First-principles data

ordered Sc0.5Al0.25Ga0.25N (C2/m) by DFT-LDA → calculated band gap 0.99 eV